We ran r2SCAN+rVV10 on the reaction O-TaCl4* + SiH4 → O-TaHCl3* + SiH3Cl (ligand swap with a co-reactant; following O-H* + TaCl5 → O-TaCl4* + HCl; the grafted Ta is bonded to one O and one OH of the surface) on alpha-cristobalite SiO$_{2}$ (101) surface, single silanol coverage 4.9 /nm² (1.63 nm² surface cell) and found that its length of the new Ta-H bond in the product is 1.73 Å.